| compound | case | theory | remark | result |
|---|---|---|---|---|
| isolated Ru⁰–In⁰ atom pair | lowest electronic state found, head-on collision, by centre-of-mass energy | scalar-relativistic ωB97M-V | not checked against measurements | distance of closest approach (at 1000 eV) 0.703 Å; distance of closest approach (at 3000 eV) 0.505 Å |
| isolated Be⁰–I⁰ atom pair | lowest electronic state found, head-on collision, by centre-of-mass energy | scalar-relativistic PBE0 | not checked against measurements | distance of closest approach (at 1 eV) 1.630 Å; distance of closest approach (at 3 eV) 1.547 Å; distance of closest approach (at 10 eV) 1.373 Å; distance of closest approach (at 30 eV) 1.134 Å; distance of closest approach (at 100 eV) 0.830 Å; distance of closest approach (at 300 eV) 0.595 Å |
| an isolated pair of neutral Ni and Pt atoms | lowest electronic state found, head-on collision, by centre-of-mass energy | scalar-relativistic r2SCAN | not checked against measurements | distance of closest approach (at 300 eV) 0.868 Å; distance of closest approach (at 1000 eV) 0.654 Å; distance of closest approach (at 3000 eV) 0.4801 Å |
| isolated Cd⁰–Hf⁰ atom pair | lowest electronic state found, head-on collision, by centre-of-mass energy | scalar-relativistic r2SCAN | not checked against measurements; lacks spin-orbit coupling, which matters here | distance of closest approach (at 1 eV) 2.310 Å; distance of closest approach (at 3 eV) 2.095 Å; distance of closest approach (at 10 eV) 1.793 Å; distance of closest approach (at 30 eV) 1.507 Å; distance of closest approach (at 100 eV) 1.210 Å |
| isolated Ne⁰–Sr⁰ atom pair | lowest electronic state found, head-on collision, by centre-of-mass energy | scalar-relativistic ωB97M-V | not checked against measurements | distance of closest approach (at 1000 eV) 0.4612 Å; distance of closest approach (at 3000 eV) 0.301 Å |
| an isolated pair of neutral Al and Cl atoms | lowest electronic state found, head-on collision, by centre-of-mass energy | scalar-relativistic Hartree-Fock | not checked against measurements | distance of closest approach (at 1000 eV) 0.4143 Å; distance of closest approach (at 3000 eV) 0.2495 Å |
| an isolated pair of neutral He and Ta atoms | lowest electronic state found, head-on collision, by centre-of-mass energy | scalar-relativistic MP2 | not checked against measurements | distance of closest approach (at 300 eV) 0.4686 Å; distance of closest approach (at 1000 eV) 0.2959 Å; distance of closest approach (at 3000 eV) 0.1822 Å |
| isolated Li⁰–Be⁰ atom pair | lowest electronic state found, head-on collision, by centre-of-mass energy | scalar-relativistic CCSD(T) | not checked against measurements | distance of closest approach (at 1 eV) 1.760 Å; distance of closest approach (at 3 eV) 1.428 Å; distance of closest approach (at 10 eV) 0.964 Å; distance of closest approach (at 30 eV) 0.629 Å; distance of closest approach (at 100 eV) 0.3992 Å; distance of closest approach (at 300 eV) 0.2315 Å |
| isolated Al⁰–Y⁰ atom pair | lowest electronic state found, head-on collision, by centre-of-mass energy | scalar-relativistic LDA | not checked against measurements | distance of closest approach (at 1 eV) 1.999 Å; distance of closest approach (at 3 eV) 1.837 Å; distance of closest approach (at 10 eV) 1.573 Å; distance of closest approach (at 30 eV) 1.311 Å; distance of closest approach (at 100 eV) 1.012 Å; distance of closest approach (at 300 eV) 0.732 Å |
| isolated Ni⁰–Re⁰ atom pair | lowest electronic state found, head-on collision, by centre-of-mass energy | scalar-relativistic r2SCAN | not checked against measurements | distance of closest approach (at 300 eV) 0.854 Å; distance of closest approach (at 1000 eV) 0.647 Å; distance of closest approach (at 3000 eV) 0.4733 Å |
| homonuclear pair of neutral argon atoms in isolation | lowest electronic state found, head-on collision, by centre-of-mass energy | scalar-relativistic r2SCAN | this method missed its lab check on noble gases' repulsion below 80 eV | distance of closest approach (at 1 eV) 2.432 Å; distance of closest approach (at 3 eV) 2.119 Å; distance of closest approach (at 10 eV) 1.746 Å; distance of closest approach (at 30 eV) 1.364 Å; distance of closest approach (at 100 eV) 0.986 Å; distance of closest approach (at 300 eV) 0.717 Å |
| isolated Rb⁰–I⁰ atom pair | lowest electronic state found, head-on collision, by centre-of-mass energy | scalar-relativistic Hartree-Fock | not checked against measurements | distance of closest approach (at 1 eV) 2.375 Å; distance of closest approach (at 3 eV) 2.247 Å; distance of closest approach (at 10 eV) 1.987 Å; distance of closest approach (at 30 eV) 1.646 Å; distance of closest approach (at 100 eV) 1.271 Å; distance of closest approach (at 300 eV) 0.964 Å |
| isolated F⁰–Ge⁰ atom pair | lowest electronic state found, head-on collision, by centre-of-mass energy | scalar-relativistic PBE0 | not checked against measurements | distance of closest approach (at 1000 eV) 0.4135 Å; distance of closest approach (at 3000 eV) 0.2694 Å |
| an isolated pair of neutral Be and La atoms | lowest electronic state found, head-on collision, by centre-of-mass energy | scalar-relativistic r2SCAN | not checked against measurements; r2SCAN's free La atom has a configuration that isn't the lowest in CCSD(T) | distance of closest approach (at 1 eV) 1.905 Å; distance of closest approach (at 3 eV) 1.703 Å; distance of closest approach (at 10 eV) 1.400 Å; distance of closest approach (at 30 eV) 1.138 Å; distance of closest approach (at 100 eV) 0.836 Å |
| isolated S⁰–Kr⁰ atom pair | lowest electronic state found, head-on collision, by centre-of-mass energy | scalar-relativistic ωB97M-V | not checked against measurements | distance of closest approach (at 1000 eV) 0.524 Å; distance of closest approach (at 3000 eV) 0.347 Å |
| an isolated pair of neutral B and O atoms | lowest electronic state found, head-on collision, by centre-of-mass energy | scalar-relativistic PBE0 | not checked against measurements | distance of closest approach (at 1000 eV) 0.1994 Å; distance of closest approach (at 3000 eV) 0.1053 Å |
| an isolated pair of neutral Rh and La atoms | lowest electronic state found, head-on collision, by centre-of-mass energy | scalar-relativistic ωB97M-V | not checked against measurements | distance of closest approach (at 1 eV) 1.698 Å; distance of closest approach (at 3 eV) 1.657 Å; distance of closest approach (at 10 eV) 1.556 Å; distance of closest approach (at 30 eV) 1.402 Å; distance of closest approach (at 100 eV) 1.183 Å; distance of closest approach (at 300 eV) 0.967 Å |
| isolated Rh⁰–Ta⁰ atom pair | lowest electronic state found, head-on collision, by centre-of-mass energy | scalar-relativistic PBE0 | not checked against measurements | distance of closest approach (at 300 eV) 0.940 Å; distance of closest approach (at 1000 eV) 0.716 Å; distance of closest approach (at 3000 eV) 0.529 Å |
| an isolated pair of neutral Pd and Lu atoms | lowest electronic state found, head-on collision, by centre-of-mass energy | scalar-relativistic Hartree-Fock | not checked against measurements | distance of closest approach (at 1000 eV) 0.714 Å; distance of closest approach (at 3000 eV) 0.527 Å |
| isolated Si⁰–Cr⁰ atom pair | lowest electronic state found, head-on collision, by centre-of-mass energy | scalar-relativistic MP2 | not checked against measurements | distance of closest approach (at 3000 eV) 0.2914 Å |
| isolated C⁰–Y⁰ atom pair | lowest electronic state found, head-on collision, by centre-of-mass energy | scalar-relativistic r2SCAN | not checked against measurements | distance of closest approach (at 1 eV) 1.418 Å; distance of closest approach (at 3 eV) 1.354 Å; distance of closest approach (at 10 eV) 1.217 Å; distance of closest approach (at 30 eV) 1.040 Å; distance of closest approach (at 100 eV) 0.817 Å; distance of closest approach (at 300 eV) 0.603 Å |
| isolated Na⁰–Bi⁰ atom pair | lowest electronic state found, head-on collision, by centre-of-mass energy | scalar-relativistic Hartree-Fock | not checked against measurements; lacks spin-orbit coupling, which matters here | distance of closest approach (at 1 eV) 2.367 Å; distance of closest approach (at 3 eV) 2.091 Å; distance of closest approach (at 10 eV) 1.696 Å; distance of closest approach (at 30 eV) 1.358 Å; distance of closest approach (at 100 eV) 1.053 Å; distance of closest approach (at 300 eV) 0.801 Å |
| an isolated pair of neutral Cl and Ge atoms | lowest electronic state found, head-on collision, by centre-of-mass energy | scalar-relativistic Hartree-Fock | not checked against measurements | distance of closest approach (at 1 eV) 1.696 Å; distance of closest approach (at 3 eV) 1.622 Å; distance of closest approach (at 10 eV) 1.465 Å; distance of closest approach (at 30 eV) 1.257 Å; distance of closest approach (at 100 eV) 0.975 Å; distance of closest approach (at 300 eV) 0.723 Å |
| isolated Cs⁰–Bi⁰ atom pair | lowest electronic state found, head-on collision, by centre-of-mass energy | scalar-relativistic MP2 | not checked against measurements; lacks spin-orbit coupling, which matters here | distance of closest approach (at 1 eV) 2.623 Å; distance of closest approach (at 3 eV) 2.339 Å; distance of closest approach (at 10 eV) 2.017 Å; distance of closest approach (at 30 eV) 1.707 Å; distance of closest approach (at 100 eV) 1.362 Å |